DFT results

According to r2SCAN ΔSCF, B on Si's site next to Mg on Si's site in α-quartz SiO2 [P3221] (charge -1, atom: O with 1 O at 1.57 Å, 1 Si at 1.82 Å and 1 Mg at 1.92 Å, part of the defect) (remark: such values missed their lab check; less sure, as charge may have moved towards the hole) has an E_B(O 1s) − E_B(O 1s, perfect crystal) of -0.78 eV and a ΔE_B(O 1s) due to final-state effects (vs. the pristine host) of -0.65 eV.
According to HSE06 on r2SCAN geometries, an O atom (bonded to 1 In and 3 Zn; 3.34 Å from the defect) at an O vacancy with one H 3.4 Å away (charge -1; as H on metal; the missing O was bonded to 1 Ga and 2 Zn; the metals nearest to the vacant site are Zn at 1.6 Å, Zn at 1.7 Å, Zn at 2.1 Å, Zn at 2.2 Å and Zn at 3.3 Å) in amorphous mixed oxide of indium, gallium and zinc in the atomic proportions 1:1:4 (remark: such values missed their lab check; a learned potential made the glass; it may ionize in a larger cell; metals trap two of the electrons, and in HSE06 such forms are almost never as stable as charge +1; includes a lasting rearrangement of the glass) has a NQCC C_Q for ¹⁷O of 2.52 MHz.
According to r2SCAN with HSE06 band edges, interstitial Mn in tetragonal BaTiO3 [P4mm] (in the growth that favours it most, with chemical potentials relative to the elements of 0 eV for Mn) (remark: the perfect host is probably unstable at 0 K; a lower state may be missing; not checked against measurements) has a defect formation energy of the +3 charge state for E_F at the valence band edge of -5.53 eV, a defect formation energy of the +2 charge state for E_F at the valence band edge of -2.77 eV and a midgap formation energy of -0.57 eV.
According to HSE, the Zn-N pair (ZnGa–NO) in beta-gallium oxide (charge +2, spin 1, on the Ga site with 4 O at a mean 1.84 Å and the O site with 3 Ga at a mean 1.91 Å, about C1 symmetry, nucleus: N with 1 O at 1.27 Å and 1 Zn at 2.20 Å, part of the defect and with the most spin) (remark: the ground state is unsure) has a nitrogen-14 hyperfine interaction tensor eigenvalue closest to zero of -15.0 MHz, a ¹⁴N principal hyperfine coupling constant (middle by magnitude) of 40.6 MHz, a ¹⁴N hyperfine A-tensor eigenvalue with the largest absolute value of 44.3 MHz and a core-polarization contribution to the ¹⁴N isotropic hyperfine coupling constant of -36.7 MHz.
According to r2SCAN+rVV10//rev-vdW-DF2, the reaction HF* → F* + H* on Ru(0001) precovered with 11.8 F per nm² (1.02 nm² cell) (remark: the same calculation in rev-vdW-DF2 missed its lab check on clean surfaces' barriers; it binds differently on the clean surface) has a change in apparent activation energy relative to the clean surface, both measured from the gas phase of 1.07 eV.
According to HSE06-D3//r2SCAN+rVV10, O₃ adsorbed on the clean anatase TiO₂(001) surface (coverage 0.78 per nm², reacted: split into O2 (on O and Ti) and O (on O and Ti), 1 O-O bond opened) (remark: the real surface's reconstruction is left out; the surface is metastable, as it has a lower form; other products may be lower) has a reactive chemisorption energy, gas-phase reference (negative = exothermic) of -2.15 eV.
At the r2SCAN+rVV10 with HSE06 band edges level, Ta substituting for Al (TaAl) in Al₄Sb₃As [P-43m] (atomically ordered alloy) (remark: spin-orbit coupling matters here, and is left out; less sure for a partly filled d or f shell; a charge may not be stable) shows a double donor level (+1/+2) above E_v of 0.16 eV and a double donor level (+1/+2) below E_c of 1.26 eV.
At the RPBE//r2SCAN+rVV10 level, the etch step (*Sb)2(*SbH)GaBr → the surface without it + GaBr(g) (GaBr leaving; once the site has reacted with 1 HBr) on (110)-oriented GaSb with a clean surface (1.58 nm² surface cell) (remark: not checked against measurements) shows an energy of reaction with the products at infinite separation of 0.97 eV and a desorption energy (E_des) of the gas-phase product of 0.45 eV.